formula & case & functional & remark & 0 K thermochemical limit for the reaction [eV] \\
\hline
gas-phase ion-pair formation e⁻ + 1,4-C6H4(NH2)2 → C6H7N2⁺ (SMILES [NH]c1ccc(N)cc1) + H⁻ + e⁻ & parent molecule: 1,4-diaminobenzene & r2SCAN-D4//ωB97X-D3(BJ) & not checked against measurements & 9.56 \\
dissociative electron attachment to gas-phase TiOF yielding F⁻ and TiO & - & ωB97M-V//ωB97X-D3(BJ) & not checked against measurements & 2.61 \\
gas-phase dissociative ionization e⁻ + InMe2(GeH3) → InMe2⁺ + GeH3 + 2 e⁻ & - & ωB97M-V//ωB97X-D3(BJ) & not checked against measurements & 8.43 \\
gas-phase dissociative electron attachment e⁻ + ZnCl(dmp) → Zn(dmp) + Cl⁻ & dmp: 3-dimethylaminopropyl & PBE0-D3(BJ)//ωB97X-D3(BJ) & not checked against measurements & 1.33 \\
the gas-phase dissociative electron attachment e⁻ + MoF2Cl4 → MoF2Cl3⁻ + Cl & - & r2SCAN-D4//ωB97X-D3(BJ) & not checked against measurements & -1.71 \\
dissociative attachment of a free electron to an isolated BS molecule producing B and S⁻ & - & PBE0-D3(BJ)//ωB97X-D3(BJ) & not checked against measurements & 3.84 \\
the gas-phase dissociative electron attachment e⁻ + CrF → Cr⁻ + F & - & B2GP-PLYP-D3(BJ)//ωB97X-D3(BJ) & not checked against measurements & 4.36 \\
gas-phase ion-pair formation e⁻ + SiH2(PMe3) → SiH2⁻ + PMe3⁺ + e⁻ & - & PBE0-D3(BJ)//ωB97X-D3(BJ) & not checked against measurements & 8.23 \\
gas-phase ion-pair formation e⁻ + SnMe(NH2) → SnMe⁺ + NH2⁻ + e⁻ & - & CCSD(T)//ωB97X-D3(BJ) & not checked against measurements & 9.31 \\
dissociative (e,2e) reaction of gas-phase CHCl$_{2}$I leading to neutral CHCl$_{2}$ and the I⁺ ion & - & ωB97M-V//ωB97X-D3(BJ) & - & 12.12 \\
gas-phase dissociative electron attachment e⁻ + AsHMe2 → AsMe2 + H⁻ & - & CCSD(T)//ωB97X-D3(BJ) & not checked against measurements & 2.34 \\
the gas-phase ion-pair formation e⁻ + TaCl4(OtBu) → TaCl4⁻ + OtBu⁺ (rearranged) + e⁻ & - & r2SCAN-D4//ωB97X-D3(BJ) & not checked against measurements; a ground state's spin is unsure & 8.46 \\